Calculated properties

Task: estimate the BEEF-vdW on rescaled rev-vdW-DF2 geometries result for O/TiSi(210) (Si–Ti-terminated surface) (axes b < c < a, 1.0 O atoms/nm², most stable site) (remark: the same calculation in rev-vdW-DF2 missed its lab check on pure metals).
Answer: binding energy of O on the surface with respect to gaseous H2O − H2 (negative when exothermic) -1.50 eV

Task: estimate the RPBE//rev-vdW-DF2 result for Al(CH3)2Cp adsorbed on Al-terminated NiAl(100) (remark: the same calculation in rev-vdW-DF2 missed its lab check on binding energies; an adsorbate's ring lies on the surface, and has nearly left its metal).
Answer: adsorption free energy in the harmonic approximation at 200 °C and 10 Pa 0.36 eV, adsorption free energy in the harmonic approximation at 300 °C and 10 Pa 0.69 eV and adsorption free energy in the harmonic approximation at 400 °C and 10 Pa 1.02 eV

Q: What does r²SCAN+rVV10//rev-vdW-DF2 give for *Si2H6 + *F → *SiH3SiH2 + *HF on tetragonal WSi2(112), Si-terminated, with 14.5 F/nm² preadsorbed (1.24 nm² cell) (remark: the same calculation in rev-vdW-DF2 missed its lab check on clean surfaces' barriers; the surface itself rearranges; the layer rearranges into a lower form than its reference; the layer has a lower arrangement that the search missed; the layer rearranges into a higher form than its reference, and a lower one may exist; may include a further rebuilding of the surface)?
A: The energy barrier measured from the isolated adsorbed reactants is 2.48 eV.

Q: What does LAK on r²SCAN+rVV10 geometries give for 2H-MoSe2 (P63/mmc) with a substitutional Sb_Se density of 6.7×10²⁰ cm⁻³ (2.08% of the Se sublattice) (bulk layered crystal, periodic array of neutral dopants, at the undoped r2SCAN+rVV10 lattice, no spin-orbit coupling) (remark: not checked against measurements)?
A: The valence-band shift ΔEv relative to the undoped crystal, aligned at the host cores is 0.076 eV, the VBM spectral weight is 95 %, the Sb contribution to the valence band maximum is 3.6 %, the ΔEC on doping (host-core aligned) is 0.020 eV, the unfolded spectral weight of the conduction band minimum is 98 % and the projection of the CBM state onto Sb is 0.4 %.

Q: What does PBEsol on HSE06 geometries give for a complex of a substitutional fluorine impurity at the carbon site and a substitutional gallium impurity at the silicon site in 4H-SiC (space group P6_3mc, no. 186) (4H polytype, charge +1, spin 1/2, on the hexagonal site of Si and the quasi-cubic site of C, about C1 symmetry, nucleus: Si with 4 C at 1.88 to 1.89 Å, 2.91 Å from the atom with the most spin) (remark: this charge is never the stable one; the isotropic part lacks core polarization)?
A: The isotropic hyperfine constant a(²⁹Si) is -29.0 MHz and the ²⁹Si dipolar hyperfine coupling T (A∥ = a_iso + 2T) is -1.68 MHz.

Q: What does rev-vdW-DF2 give for the reaction BH3* → BH2* + H* on Rh(111) precovered with 2.5 Me-amd per nm² (1.57 nm² cell, Me-amd: N,N'-dimethylacetamidinate)?
A: The TS B···H distance (bond cleavage) is 2.09 angstrom, the ν‡ (magnitude of the imaginary frequency, fixed slab) is 231 cm-1, the q_ads(TS), net Bader charge is -0.02 e and the zero-point vibrational energy correction to the forward reaction barrier is -0.06 eV.

Task: estimate the result of a mean-field microkinetic model on rev-vdW-DF2 (worse than guessing on published processes) for Al3Ti deposition on Al-terminated Al3Ti(110) by thermal ALD with alternating exposures to first TiI4 and then AlH3(N(CH3)3) (doses: 10 Pa for 2 s then 100 Pa for 10 s, with 5 s purges) (remark: this model missed its lab check; some by-products' volatility is assumed; saturation is unsure, as dense layers rebuild the surface; the cycles deposit an excess of the co-reactant's metal; the co-reactant alone keeps depositing its own metal).
Answer: net Ti GPC at 100 °C 0.010 atoms/nm²

Q: What does RPBE//rev-vdW-DF2 give for chd adsorbed on Ru(0001) precovered with 1.9 (MeCp) per nm² (1.59 nm² cell, chd: 1,3-cyclohexadiene) (remark: the same calculation in rev-vdW-DF2 missed its lab check on clean surfaces)?
A: The E_ads (negative if bound) is -0.04 eV.

Q: What does RPBE on r²SCAN geometries give for a substitutional rhodium impurity at the nitrogen site in MoN (space group Pnma, no. 62) (remark: not checked against measurements; the perfect host can distort, which makes this less sure)?
A: The solution energy of Rh relative to bulk Rh and N2 is 5.01 eV.

Q: What does PBEsol on r²SCAN geometries give for Rh on C's site in Ti2AlC (space group P63/mmc) (remark: not checked against measurements)?
A: The Rh impurity formation energy, referenced to bulk Rh and diamond is 4.82 eV.

Task: estimate the HSE06 on r²SCAN geometries result for an O atom (bonded to 4 Ga; 3.15 Å from the defect) at an O vacancy (charge +2; the missing O was bonded to 3 Ga; nearest metals Ga at 1.8 Å, Ga at 2.0 Å, Ga at 2.3 Å, Ga at 2.5 Å and Ga at 3.2 Å) in amorphous oxide of In and Ga in the atomic ratio 1:5 (remark: such values missed their lab check; a learned potential made the glass; includes a lasting rearrangement of the glass).
Answer: C_Q (e²qQ/h) of ¹⁷O -3.43 MHz

Task: estimate the ωB97M-V/SMD//B3LYP-D4 result for the second intermediate in the aqueous cleavage of the Si-Sb bond of SiF3-SbH2 (a cluster model of antimony-doped silicon) by HF (3 further explicit waters, etchant at 1 mol/L, associative path; at this point: adduct).
Answer: Si-Sb WBO (bond to leaving group) 0.80, IAO-derived charge of the silicon center 1.69 e, IAO charge on the leaving Sb -0.04 e and WBI of the newly formed Si–O bond 0.32

Q: What does PBEsol give for the polar Pca2₁ phase of ZrO2 with 3.12 cat.% Ba and 6.25 cat.% Ta (stress-free, one quasi-random Zr29Ta2BaO64 cell, uniform polarization reversal with the polar and spacer layers swapping roles) (remark: not checked against measurements)?
A: The activation barrier for ferroelectric switching is 38.4 meV per formula unit, the ΔE between final and initial polarization states, E_final − E_initial, with dopants kept on their original sites is 0.3 meV per formula unit and the spontaneous polarization Ps (half the switched charge along c) is 54.0 μC/cm².

Q: What does binary-encounter-Bethe (BEB) theory on G0W0 levels//ωB97X-D3(BJ) give for gaseous CHF2CN (name: difluoroacetonitrile) (remark: not checked against measurements)?
A: The electron energy at the peak of the ionisation cross section is 102 eV.

Task: estimate the r²SCAN on HSE06 geometries result for a substitutional sulfur impurity at the oxygen site in ZrHfO4 (space group Pc, no. 7) (polar orthorhombic phase, Hf and Zr in alternate (001) planes, charge +1, spin 1/2, on the O site with 2 Hf and 1 Zr at a mean 2.11 Å, about C1 symmetry, nucleus: Hf with 6 O at 2.03 to 2.25 Å and 1 S at 2.37 Å, 2.37 Å from the atom with the most spin) (remark: this charge is never the stable one).
Answer: Voronoi atomic spin population ρ -0.011 electrons

Q: What does r²SCAN molecular dynamics give for the recoil ejection of SiCl(OH) from the surface of reconstructed amorphous SiO2 with OH, plus 1.4 HCl per nm² (kick along the outward normal to the group SiCl(OH) as a whole, which has 2 Si-O bonds to the surface and whose Si lies 2.65 Å below the highest atom, 1.45 nm² cell at 0 K, one trajectory after a recoil of 17.84 eV, the departing fragment being the kicked atoms with any ligands that hung on them, less any that have broken away) (remark: may be off, as the trajectory didn't conserve energy well; a learned potential made the glass)?
A: The normal kinetic energy of the departing fragment at 170.2 fs is 0.55 eV.

Task: estimate the r²SCAN molecular dynamics result for a recoiling S atom in WS2 (2H polytype, bonded to 3 W, 150-atom cell at 0 K, at r2SCAN+rVV10's lattice, kicked along [0.7 0.3 -1 0.48], 31° from pointing at a bonded neighbour, on a line that passes 0.8 Å from the S atom 4.4 Å ahead, one trajectory after a recoil of 56.3 eV).
Answer: time to peak potential energy 83.1 fs, PKA displacement at the potential energy maximum 6.47 angstrom, d_min(S–S) reached in the cell 1.60 angstrom, minimum S–W pair separation r_min attained in the simulation box 1.50 angstrom and d_min(W–W) reached in the cell 2.24 angstrom

Q: What does HSE06 on r²SCAN geometries give for an O atom (bonded to 1 Ga and 3 Zn at 1.92 to 2.08 Å) in a-In–Ga–Zn–O with cation ratio In:Ga:Zn = 1:3:6 (defect-free, quenched sample 5) (remark: such values missed their lab check; a learned potential made the glass)?
A: The C_Q (e²qQ/h) of ¹⁷O is 2.56 MHz.

Task: estimate the harmonic transition-state theory on r²SCAN+rVV10//rev-vdW-DF2 result for the elementary step SiI* → I* + Si* on the (110) surface of CoSi2 terminated by both Co and Si (remark: the same calculation in rev-vdW-DF2 missed its lab check on barriers).
Answer: log10(kf/s⁻¹) at 200 °C 7.0, log10(kf/s⁻¹) at 300 °C 8.0, log10(kf/s⁻¹) at 400 °C 8.7 and lg(k_rev/s⁻¹) at 300 °C, site-normalised, unit coverages 8.5

Q: What does r²SCAN+rVV10 give for one Ca atom on free-standing monolayer 1H-MoS2 with Re in place of one Mo (where it lands)?
A: The q_Bader(Ca) is 1.51 e, the Hirshfeld moment on Ca is 0.04 μB, the total magnetisation is 1 μB, the shortest Ca-S distance is 2.61 angstrom and the shortest Ca-Mo distance is 3.32 angstrom.

Task: estimate the PW6B95-D3(BJ)//ωB97X-D3(BJ) result for the vapor-phase conversion of NiCl2 and GeH4 into NiHCl and GeH3Cl by exchange of ligands (remark: not checked against measurements; the saddle lies below the separated products).
Answer: enthalpy of activation at 298 K (triplet pathway, from separated reactants) 61.8 kJ/mol

Q: What does HSE06-D3(BJ) on r²SCAN+rVV10 geometries give for one Br atom on suspended graphene with a hexagonal hexavacancy whose 6 edge carbons are substituted with N (remark: barely checked against measurements)?
A: The lowest-energy-site energy relative to adsorption on the pristine layer is 0.15 eV.

Q: What does r2SCAN give for an extra Rh atom in organosilicate glass (SiCOH) with one methyl group to three Si (charge 0, mean over cells' lowest sites) (remark: this method missed its lab check; the glass is a bond-switching model)?
A: The first-neighbour distance of the Rh atom is 2.00 angstrom.

Q: What does HSE06 give for H_i near the interfaces of ZrO2 with a SiO2 interlayer on Si(001) (0.7 Å into the amorphous SiO2 from interface 2, the first interface of SiO2 with ZrO2, bonded to 1 O at charge +1, bonded to 2 Zr at charge -1) (remark: one site in one model; one charge is only metastable; the H stays a proton, with its electrons on the stack's own atoms; this method missed its lab check; includes rebonding)?
A: The total mass-weighted displacement, +1/0 is 11.7 amu^½ Å.

Q: What does DD-r²SCAN give for a complex of a substitutional lithium impurity at the gallium site and a substitutional zinc impurity at the gallium site in hexagonal GaN (net spin 2 μB at charge +1 and 1 μB at charge 0)?
A: The (1+/0) CTL above the VBM is 0.83 eV and the (1+/0) CTL below the CBM is 2.86 eV.

Task: estimate the RPBE on r²SCAN geometries result for dissolved Cd in TaSi2 (space group P6222) (rich limits set by the pure elements or spontaneous vacancies, ignoring other compounds) (remark: the same calculation in r2SCAN missed its lab check).
Answer: activation energy for Si-vacancy-mediated diffusion at equilibrium under Ta-rich conditions, referenced to the most stable site 1.94 eV and equilibrium activation energy Q for diffusion via Si vacancies in the Si-rich limit, measured from its lowest-energy site 2.61 eV

Q: What does optB88-vdW//rev-vdW-DF2 give for the bond scission HCOOH(a) → CHOH(a) + O(a) on Mo(321) with an ethylbenzene adlayer of 1.2 molecules/nm² (1.67 nm² cell, PhEt: ethylbenzene) (remark: the same calculation in rev-vdW-DF2 missed its lab check on clean surfaces' barriers; any barrier to entering the layer is left out)?
A: The apparent activation barrier, referenced to the gas-phase reactant is -1.53 eV.

Q: What does r2SCAN give for an O atom (neighbours Zn at 1.97 Å (which has 4 O), In at 2.08 Å (4 O), In at 2.16 Å (5 O), In at 2.55 Å (6 O); 3.02 Å from the defect) at interstitial H (charge -1; as H on metal; nearest metals Zn at 1.7 Å, In at 2.0 Å, Zn at 2.7 Å, In at 2.8 Å and Zn at 2.9 Å) in amorphous In-Zn oxide (In:Zn = 1:2) (remark: not checked against measurements; a learned potential made the glass; usually not the lowest form at this charge; includes a lasting rearrangement of the glass; without the cell's charged background, about 0.2 eV higher per unit of positive charge; with the core hole its sign may differ)?
A: The O 1s binding energy shift without final-state effects, relative to the O average in the defect-free film is 0.53 eV and the O 1s binding energy shift in the initial-state approximation, relative to the same atom without the defect is 0.62 eV.

Q: What does ωB97M-V/SMD//B3LYP-D4 give for the second transition state in the aqueous cleavage of the Si-N bond of SiF3-N(CH3)SiH3 (a cluster model of SiCN) by water (helped by H3PO4) (3 further explicit waters, etchant at 1 mol/L, associative path; at this point: 2 H transfers)?
A: The Si-N WBO (bond to leaving group) is 0.65, the IAO-derived charge of the silicon center is 1.97 e and the IAO charge on the leaving N is -0.94 e.

Q: What does optB88-vdW//rev-vdW-DF2 give for the reaction Al(CH3)3* → Al(CH3)2* + CH3* on Al-terminated RuAl(100) precovered with 13.0 F per nm² (1.07 nm² cell) (remark: the same calculation in rev-vdW-DF2 missed its lab check on clean surfaces' barriers; the surface itself rearranges; the layer rearranges into a higher form than its reference, and a lower one may exist; any barrier to entering the layer is left out; an earlier saddle may be higher)?
A: The apparent activation barrier, referenced to the gas-phase reactant is -1.09 eV.

Task: estimate the HSE06 ΔSCF result for a Zr atom (bonded to 5 O at 1.98 to 2.14 Å; 2.2 Å from the defect's centre; 1.0 Å into the amorphous ZrO2 from the interface) at an O vacancy (charge +2; 0.1 Å into the amorphous Al2O3 from the interface) in a stack of all-amorphous ZrO2-on-Al2O3 stack (remark: atoms' shifts narrowly missed their lab check; one small model of the interface; includes a wider rearrangement of the stack; atoms move off their sites; the defect has rebonded away from its first site).
Answer: Zr 3d BE shift (reference: mean peak position inside the amorphous ZrO2, defect absent) 0.61 eV

Q: What does PBEsol give for Mo_3/H:Si(100)-(2×1), each dimer atom singly H-capped (lowest form found, including any reaction with the surface) (remark: the same calculation in r2SCAN+rVV10 missed its lab check; an atom lies within the surface; includes the cost of raising sunken adatoms to the surface; it reacts with the surface, and a lower structure may well be missing)?
A: The binding energy per atom relative to isolated adatoms (positive = bound) is 0.32 eV.